{"formula": "Ti2Nb3Ru", "sg": "P63/mmc", "xc": "r2SCAN", "interband ε2 (0.5 eV)": 76, "interband ε2 (0.75 eV)": 67, "interband ε2 (1 eV)": 63, "interband ε2 (1.25 eV)": 62, "interband ε2 (1.5 eV)": 49, "interband ε2 (2 eV)": 24}
{"formula": "orthorhombic CuPdS2", "sg": "#53", "xc": "r2SCAN", "interband ε2 (0.5 eV)": 8.8, "interband ε2 (0.75 eV)": 7.0, "interband ε2 (1 eV)": 4.6, "interband ε2 (1.25 eV)": 6.5, "interband ε2 (1.5 eV)": 14, "interband ε2 (2 eV)": 11}
{"formula": "tetragonal Ag5SnZn4", "sg": "#123", "xc": "r2SCAN", "interband ε2 (0.5 eV)": 110, "interband ε2 (0.75 eV)": 86, "interband ε2 (1 eV)": 30, "interband ε2 (1.25 eV)": 19, "interband ε2 (1.5 eV)": 16, "interband ε2 (2 eV)": 11}
{"formula": "orthorhombic GaRu2Y2", "sg": "#71", "xc": "r2SCAN", "interband ε2 (3 eV)": 17, "interband ε2 (5 eV)": 6.6}
{"formula": "tetragonal CaCu2Zr", "sg": "#123", "xc": "r2SCAN", "interband ε2 (0.5 eV)": 62, "interband ε2 (0.75 eV)": 30, "interband ε2 (1 eV)": 27, "interband ε2 (1.25 eV)": 15, "interband ε2 (1.5 eV)": 11, "interband ε2 (2 eV)": 14}
{"formula": "Ta3NbRu", "sg": "C2/m", "xc": "r2SCAN", "interband ε2 (3 eV)": 19, "interband ε2 (5 eV)": 15}
{"formula": "tetragonal AlMg4Pt5", "sg": "#123", "xc": "r2SCAN", "interband ε2 (0.5 eV)": 100, "interband ε2 (0.75 eV)": 42, "interband ε2 (1 eV)": 23, "interband ε2 (1.25 eV)": 21, "interband ε2 (1.5 eV)": 19, "interband ε2 (2 eV)": 15}
{"formula": "monoclinic Ir3MgP2", "sg": "#12", "xc": "r2SCAN", "interband ε2 (3 eV)": 16, "interband ε2 (5 eV)": 9.8}
{"formula": "orthorhombic PtSe5V", "sg": "#63", "xc": "r2SCAN+rVV10", "interband ε2 (3 eV)": 15, "interband ε2 (5 eV)": 5.4}
{"formula": "orthorhombic AgCa2Zn3", "sg": "#69", "xc": "r2SCAN", "interband ε2 (0.5 eV)": 70, "interband ε2 (0.75 eV)": 22, "interband ε2 (1 eV)": 18, "interband ε2 (1.25 eV)": 20, "interband ε2 (1.5 eV)": 16, "interband ε2 (2 eV)": 6.6}
{"formula": "tetragonal CoPd2", "sg": "#139", "xc": "r2SCAN", "interband ε2 (0.5 eV)": 71, "interband ε2 (0.75 eV)": 42, "interband ε2 (1 eV)": 33, "interband ε2 (1.25 eV)": 32, "interband ε2 (1.5 eV)": 32, "interband ε2 (2 eV)": 21}
{"formula": "trigonal FeRh2", "sg": "#164", "xc": "r2SCAN", "interband ε2 (3 eV)": 15, "interband ε2 (5 eV)": 5.5}
{"formula": "monoclinic Ge2Mg2Pt", "sg": "#12", "xc": "r2SCAN", "interband ε2 (0.5 eV)": 49, "interband ε2 (0.75 eV)": 26, "interband ε2 (1 eV)": 17, "interband ε2 (1.25 eV)": 18, "interband ε2 (1.5 eV)": 16, "interband ε2 (2 eV)": 18}
{"formula": "CaMg11Al", "sg": "C2/m", "xc": "r2SCAN", "interband ε2 (3 eV)": 4.1, "interband ε2 (5 eV)": 1.1}
{"formula": "Ca2Au3Ga4Ge", "sg": "P-4m2", "xc": "r2SCAN", "interband ε2 (3 eV)": 11, "interband ε2 (5 eV)": 5.5}
{"formula": "tetragonal In7Pt2Y", "sg": "#139", "xc": "r2SCAN", "interband ε2 (3 eV)": 11, "interband ε2 (5 eV)": 5.2}
{"formula": "La6In5Ga", "sg": "Cmmm", "xc": "r2SCAN", "interband ε2 (0.5 eV)": 15, "interband ε2 (0.75 eV)": 34, "interband ε2 (1 eV)": 54, "interband ε2 (1.25 eV)": 46, "interband ε2 (1.5 eV)": 35, "interband ε2 (2 eV)": 22}
{"formula": "tetragonal C2CoPa2", "sg": "#139", "xc": "r2SCAN", "interband ε2 (3 eV)": 18, "interband ε2 (5 eV)": 9.3}
{"formula": "Y3IrAu2", "sg": "P4/mmm", "xc": "r2SCAN", "interband ε2 (3 eV)": 8.7, "interband ε2 (5 eV)": 8.9}
{"formula": "cubic Ni4ScSn", "sg": "#216", "xc": "r2SCAN", "interband ε2 (3 eV)": 17, "interband ε2 (5 eV)": 9.0}
{"formula": "Zr5AgIn3", "sg": "P63/mcm", "xc": "r2SCAN", "interband ε2 (3 eV)": 13, "interband ε2 (5 eV)": 8.6}
{"formula": "monoclinic As2La4N2Se", "sg": "#12", "xc": "r2SCAN+rVV10", "interband ε2 (3 eV)": 6.8, "interband ε2 (5 eV)": 7.8}
{"formula": "tetragonal Ni2SnTm2", "sg": "#127", "xc": "r2SCAN", "interband ε2 (3 eV)": 13, "interband ε2 (5 eV)": 7.0}
{"formula": "tetragonal Au2CuV", "sg": "#123", "xc": "r2SCAN", "interband ε2 (0.5 eV)": 66, "interband ε2 (0.75 eV)": 44, "interband ε2 (1 eV)": 33, "interband ε2 (1.25 eV)": 30, "interband ε2 (1.5 eV)": 30, "interband ε2 (2 eV)": 23}
{"formula": "tetragonal Mo2NbW", "sg": "#123", "xc": "r2SCAN", "interband ε2 (0.5 eV)": 18, "interband ε2 (0.75 eV)": 17, "interband ε2 (1 eV)": 28, "interband ε2 (1.25 eV)": 36, "interband ε2 (1.5 eV)": 36, "interband ε2 (2 eV)": 22}
{"formula": "La2Pt8B", "sg": "Amm2", "xc": "r2SCAN", "interband ε2 (3 eV)": 15, "interband ε2 (5 eV)": 7.6}
{"formula": "hexagonal AgCa3Ga3Sn2", "sg": "#189", "xc": "r2SCAN", "interband ε2 (0.5 eV)": 8.0, "interband ε2 (0.75 eV)": 19, "interband ε2 (1 eV)": 48, "interband ε2 (1.25 eV)": 45, "interband ε2 (1.5 eV)": 29, "interband ε2 (2 eV)": 30}
{"formula": "orthorhombic NSbZr3", "sg": "#63", "xc": "r2SCAN", "interband ε2 (3 eV)": 11, "interband ε2 (5 eV)": 9.2}
{"formula": "tetragonal AuIn4Sr5", "sg": "#123", "xc": "r2SCAN", "interband ε2 (0.5 eV)": 48, "interband ε2 (0.75 eV)": 28, "interband ε2 (1 eV)": 16, "interband ε2 (1.25 eV)": 16, "interband ε2 (1.5 eV)": 15, "interband ε2 (2 eV)": 8.7}
{"formula": "IrZnSn", "sg": "P4/nmm", "xc": "r2SCAN", "interband ε2 (3 eV)": 14, "interband ε2 (5 eV)": 11}
{"formula": "Ru2GaB", "sg": "Cmcm", "xc": "r2SCAN", "interband ε2 (3 eV)": 15, "interband ε2 (5 eV)": 11}
{"formula": "tetragonal CoGeNb4", "sg": "#124", "xc": "r2SCAN", "interband ε2 (0.5 eV)": 70, "interband ε2 (0.75 eV)": 53, "interband ε2 (1 eV)": 50, "interband ε2 (1.25 eV)": 38, "interband ε2 (1.5 eV)": 34, "interband ε2 (2 eV)": 31}